Simulation summary

At the r²SCAN+rVV10 level, layered hexagonal GaN constrained to remain unbuckled with Sc/(total cations) = 16.7% and the dopants filling entire cation rows along the c direction (Ga40Sc8N48 cell at its equilibrium lattice parameters) shows a V/N_cation of 22.72 Å3 and a c-to-a ratio of 1.360.
According to LDA + Landauer transport, the (33-62) twin boundary in WC-type TaN (remark: the same calculation in r2SCAN missed its lab check on pure metals' clean boundaries; sensitive to the cell, as the crystal has few channels; its magnetic state is unsure) has a specific resistance, ↑ spin channel only of 82.4 fΩ m² and a RA of the spin-down channel alone of 82.4 fΩ m².
At the PBE0-D3(BJ)/SMD//B3LYP-D4 with no outer waters level, [Al(H2O)6]^3+ + C7H3NO4^2- = [Al(C7H3NO4)(H2O)3]^+ + 3 H2O (aqueous) (ligand, in any protonation state: dipicolinate) (remark: the same calculation in ωB97M-V/SMD missed its lab check; the method's mean absolute error on like measurements is 8.8 log units) shows a log K for binding at 25 °C of 29.1.
According to ωB97M-V//ωB97X-D3(BJ), dissociative electron attachment to gas-phase NbCl5(PH3) producing NbCl5⁻ and PH3 (remark: not checked against measurements; far from the other functionals) has a 0 K thermochemical threshold energy of -2.88 eV.
At the PBE0-D3(BJ)//ωB97X-D3(BJ) level, dissociative electron attachment to gas-phase InF3(CO) yielding F⁻ and InF2(CO) (remark: not checked against measurements) shows a 0 K thermochemical threshold energy of 1.21 eV.
At the HSE06 on r²SCAN geometries level, a Zn atom (neighbours O at 1.85, 1.86 and 2.00 Å; nearest metal Ga at 3.13 Å; 4.3 Å from the defect) at interstitial H (charge 0; as H on metal; nearest metals In at 1.8 Å, Ga at 3.0 Å, Ga at 3.6 Å, Zn at 3.6 Å and Zn at 4.3 Å) in low-density amorphous InGaZnO4 (4.75 g/cm³) (remark: a learned potential made the glass; the structure isn't a minimum in HSE06; this form is never the stable one in HSE06) shows a Ns↑ − Ns↓ in the atom's PAW sphere of -0.003 electrons, a p-electron spin moment of the atom within its PAW sphere of 0.003 electrons and an on-site d spin population (PAW sphere) of 0.010 electrons.
At the a collision-limit estimate on PBE0-D3(BJ) level, the gas-phase reaction In(SiH3)3 → In(SiH3)2 + SiH3 (remark: not checked against measurements) shows a log10 of the upper-bound first-order rate constant (s⁻¹) in the high-pressure limit at 200 °C of -8.7, a log10 of the upper-bound first-order rate constant (s⁻¹) in the high-pressure limit at 300 °C of -4.0 and a log10 of the upper-bound first-order rate constant (s⁻¹) in the high-pressure limit at 400 °C of -0.6.
According to r²SCAN+rVV10, the band of the bend of NH bonded to two Si (the lower in wavenumber of 2 such; one mode per cell) on amorphous Si3N4 with 4.3 F and 4.3 NH per nm² (1.2 nm² per periodic cell) (remark: such values missed their lab check in r2SCAN+rVV10; one small patch, and a learned potential made the glass) has a harmonic frequency of 1025 cm^-1 and a harmonic frequency with H replaced by D of 811 cm^-1.
According to rev-vdW-DF2//r²SCAN+rVV10, the reaction C6H15OSi* + H* → C6H16OSi at a full inhibitor layer of butyl(dimethylamino)dimethylsilane (bound by SiMe2(nBu)(NMe2) + H* → SiC6H15* + C2H7N; 2.7 per nm²) on amorphous Al2O3 with 7.2×10¹⁴ OH/cm² (in-plane cell area 1.11 nm²) (remark: r2SCAN+rVV10 missed its lab check on layers' densities and losses; one patch of a glass that a learned potential made; the slab has a lower form) has a kinetic barrier of 0.36 eV, a reaction energy before product desorption of 0.22 eV, a reaction energy to the separated products of 1.29 eV and an E_des of the gaseous product of 1.08 eV.
At the PBEsol + Landauer transport level, H solutes at the asymmetric Σ75 52.2° (3 -4 0)/(2 -11 10) interface in fcc Cu (most stable arrangement found, 8.34 solute atoms per nm²) (remark: the same calculation in r2SCAN missed its lab check on pure metals' clean boundaries; a lower structure may exist) shows a solute-induced increase in specific grain boundary resistance of 0.183 fΩ m², a specific resistance of 0.378 fΩ m², an average reflection probability R of 30.6 % and a specific Landauer conductance (per unit area) of 0.8107 ×10¹⁵ S/m².
According to r²SCAN+rVV10, indium-doped AlN, rocksalt phase, doping level 8.33% of cation sites (unstressed, disorder represented by a single Al44In4N48 quasirandom cell) (remark: this method missed its lab check) has an energy relative to the wurtzite phase of 406.5 meV per formula unit.
According to r²SCAN+rVV10, a slab model of the orthorhombic Pca21 HfO2 (001) surface (free-standing, 6 cation layers) (polarization along c, 1 NH2⁻ adsorbed on the positive surface and 1 H⁺ on the negative surface per 26 Å² cell) (remark: not checked against measurements) has an effective coordination number (ECoN) of cation layer 1 from the positive polar face of 5.5, an effective coordination number (ECoN) of cation layer 2 from the positive polar face of 6.8, an effective coordination number (ECoN) of cation layer 3 from the positive polar face of 6.8, an effective coordination number (ECoN) of cation layer 4 from the positive polar face of 6.8, an effective coordination number (ECoN) of cation layer 5 from the positive polar face of 6.7 and an effective coordination number (ECoN) of cation layer 6 from the positive polar face of 5.8.